{"formula": "O vacancy with added NH near the interface of amorphous HfO2 on amorphous InGa3Zn2O8", "case": "distance from interface 1 into the amorphous InGa3Zn2O8: 0.7 Å", "xc": "r²SCAN", "remark": "one site in one model; a metastable level in HSE06; the glass itself may hold the carrier; the passivant doesn't stay bonded at the defect; includes a wider rearrangement of the stack; the same calculation in HSE06 missed its lab check", "(+4/+3) charge transition level above the VBM of amorphous InGa3Zn2O8 [eV]": 1.31, "(+3/+2) charge transition level above the VBM of amorphous InGa3Zn2O8 [eV]": 1.50, "(+2/+1) charge transition level above the VBM of amorphous InGa3Zn2O8 [eV]": 1.49}
{"formula": "a-Al2O3/a-InGa3Zn2O8 interface with a nearby oxygen vacancy", "case": "site with 2 Al, 1 Ga and 1 In neighbors in amorphous Al2O3, 0.4 Å away from interface 2", "xc": "HISS", "remark": "one site in one model; one charge is only metastable; includes a wider rearrangement of the stack; not converged with the cell's size; a lower structure may be missing; the same calculation in HSE06 missed its lab check", "(+2/+1) charge transition level above the VBM of amorphous InGa3Zn2O8 [eV]": 5.54}